Computed values

| Compound | Case | Theory | Remark | FS segregation energy on the TaN side of the fracture with respect to substitutional solute in bulk IrAl (negative favors segregation) [eV] |
|---|---|---|---|---|
| substitutional P on Al sites at the IrAl(110)/TaN(0001) interface (WC-type TaN, Ta-terminated) | one impurity atom per 1.14 nm², near-coincidence match of 9:16 surface cells, in-plane rotation 5.9°, misfit accommodated by straining TaN -0.4% and -4.2% | DFT-r2SCAN | not checked against measurements; an idealized interface, with no sites tried inside the TaN; the host has moments that may be an artifact; the conductor would break within itself first | -2.63 |